FrRb2I2Br in #8 was studied in r2SCAN+SOC (remark: doubtful: it includes the strain energy of another functional's geometry), where its E_mix (ref. FrRb2Br3 and FrRb2I3, both P-3m1) equals 7.754 meV/atom.